Calculated properties

At the HSE06 level, a Sn$_{\mathrm{P}}$ center in LaCrP$_2$O$_8$ in P$\bar{3}$, No. 147 (sublattice concentration 1/6) shows a calculated width of the largest electronic gap close to E$_F$ of 4.322 eV, a calculated energy gap between occupied and unoccupied states of 0.106 eV, a total spin moment m$_s$ of the cell of 8 μB and a max. atomic spin moment m$_s$ of 2.359 μB. According to HSE06+D3(BJ), Pd$_3$Te$_4$ in C2/m, No. 12 has a density of states within about 0.4 eV of the Fermi energy of 0.345 states/eV per atom.